First-principles data

Task: estimate the MACE-MPA-0 (machine-learned potential) result for Pt5Sn2 [P4/mmm].
Answer: bulk modulus 158 GPa